Computed values

Q: What does ωB97M-V//r2SCAN+rVV10 give for the reaction MoO2Br* + H2 → MoHOBr(OH)* on amorphous MoO3 with 4.1 OH per nm² (a model of molybdenum's native oxide), carrying the product of O-H* + MoO2Br2 → O-MoO2Br* + HBr (1.46 nm² cell) (remark: not checked against measurements; from a constrained structure, not a true saddle; one patch of a glass that a learned potential made; the precursor's own reaction is doubtful; the reference surface relaxed to a lower form)?
A: The apparent activation energy relative to the separated reactants is 1.84 eV.

Task: estimate the RPBE//r2SCAN+rVV10 result for the reaction Ru(EtCp)(NC4H4) → C11H12NRu* + H* (by C-H scission, with the H going to the surface's N; Ru(EtCp)(NC4H4) = (ethylcyclopentadienyl)(pyrrolyl)ruthenium) on bare (100) face of TiN (in-plane cell area 1.16 nm²) (remark: r2SCAN+rVV10 missed its lab check on barriers; crowded by its periodic images).
Answer: apparent activation energy relative to the separated reactants 1.52 eV

Task: estimate the r2SCAN+rVV10 result for the reaction O-H* + SiH2I2 → O-SiHI2* + H2 at a full inhibitor layer of (dimethylamino)trimethylsilane (bound by SiMe3(NMe2) + H* → SiC3H9* + C2H7N; 2.8 per nm²), less one molecule per cell, on amorphous SiO2 with 4.1 OH per nm² (1.45 nm² cell) (remark: not checked against measurements; a higher saddle may lie on the way; an unconfirmed saddle; one patch of a glass that a learned potential made; the slab has a lower form).
Answer: apparent activation energy relative to the separated reactants 1.31 eV, ETS − EIS, with the adsorbed state as initial state (IS) 1.83 eV and transition-state destabilization by the inhibitor (positive if raised), inhibited minus uninhibited surface at their respective best sites 0.70 eV

Q: What does ωB97M-V//r2SCAN+rVV10 give for the reaction N-H* + HfCl4 → N-HfCl3* + HCl at a full inhibitor layer of (3-aminopropyl)triethoxysilane (bound by APTES → SiC9H22NO3* + H*; 1.7 per nm²), less one molecule per cell, on a-Si3N4 surface bearing 4.3 NH2 groups and 4.3 NH groups per nm² (in-plane cell area 1.16 nm²) (remark: not checked against measurements; an unconfirmed saddle; its edge-sharing tetrahedra may be unusually reactive; one patch of a glass that a learned potential made; the slab has a lower form)?
A: The apparent activation energy relative to the separated reactants is -1.85 eV, the ETS − EIS, with the adsorbed state as initial state (IS) is 0.75 eV and the transition-state destabilization by the inhibitor (positive if raised), inhibited minus uninhibited surface at their respective best sites is -0.52 eV.

Q: What does rev-vdW-DF2//r2SCAN+rVV10 give for the reaction Ta(NtBu)(NMe2)3 → C10H26N4Ta* + H* (by C-H scission; Ta(NtBu)(NMe2)3 = (tert-butylimido)tris(dimethylamido)tantalum) at a full inhibitor layer of aniline (bound by aniline → C6H6N* + ½ H2; 5.4 per nm²), less one molecule per cell, on pristine Cu(111) (in-plane cell area 1.48 nm²) (remark: not checked against measurements)?
A: The apparent activation energy relative to the separated reactants is 1.47 eV, the ETS − EIS, with the adsorbed state as initial state (IS) is 2.08 eV and the transition-state destabilization by the inhibitor (positive if raised), inhibited minus uninhibited surface at their respective best sites is 1.92 eV.

Task: estimate the r2SCAN+rVV10 result for the reaction MoO2Cl2 → MoO2Cl* + Cl* at a full inhibitor layer of aniline (bound by aniline → C6H6N* + ½ H2; 3.0 per nm²), less one molecule per cell, on pristine Rh(111) (in-plane cell area 0.99 nm²) (remark: not checked against measurements; r2SCAN+rVV10's magnetism here may be an artefact).
Answer: apparent activation energy relative to the separated reactants -1.81 eV, ETS − EIS, with the adsorbed state as initial state (IS) 0.96 eV and reaction energy with the products still adsorbed, referenced to the separated reactants -1.87 eV

Task: estimate the optB88-vdW//r2SCAN+rVV10 result for the reaction Ru(EtCp)2 → C14H17Ru* + H* (by C-H scission; Ru(EtCp)2 = bis(ethylcyclopentadienyl)ruthenium) at a full inhibitor layer of (diethylamino)trimethylsilane (bound by SiMe3(NEt2) → SiC7H18N* + ½ H2; 1.9 per nm²), less one molecule per cell, on pristine Ru(0001) (in-plane cell area 1.57 nm²) (remark: not checked against measurements; an unconfirmed saddle; the inhibitors move aside, over an unknown barrier).
Answer: apparent activation energy relative to the separated reactants -1.35 eV, ETS − EIS, with the adsorbed state as initial state (IS) 0.98 eV and transition-state destabilization by the inhibitor (positive if raised), inhibited minus uninhibited surface at their respective best sites 0.33 eV

Q: What does rev-vdW-DF2//r2SCAN+rVV10 give for the reaction [C4H9S]* + Hf(NMe2)4 → NMe2* + [C4H9S]Hf(NMe2)3 (Hf(NMe2)4 = tetrakis(dimethylamido)hafnium) at a full inhibitor layer of butanethiol (bound by BuSH → C4H9S* + ½ H2; 5.3 per nm²), less one molecule per cell, on (2×1)-O/W(110) with 1/2 ML of O at 3-fold sites (in-plane cell area 1.70 nm²) (remark: not checked against measurements; from a constrained structure, not a true saddle; the reference layer relaxed to a lower form)?
A: The apparent activation energy relative to the separated reactants is 2.82 eV and the ETS − EIS, with the adsorbed state as initial state (IS) is 3.35 eV.